We ran DFT-r2SCAN on a nanosheet of AgBiCl4 (in the unit cell of NaBiCl4) (remark: doubtful) and found that its electron band mass is 0.58 mₑ.